DFT results

K4LiMnFe4O10 (I-42d)
functional: r2SCAN+U
volume: 14.5 Å³ per atom

ordered BSe0.5S0.5 (P2/m)
functional: hybrid DFT (HSE06)
theoretical least direct gap: 3.02 eV

H3IO2 (P1)
functional: PBE+D3
volume: 14.2 Å³ per atom

CePtAl (Pnma)
functional: DFT (r2SCAN)
magnetic moment: 0.37 μB per atom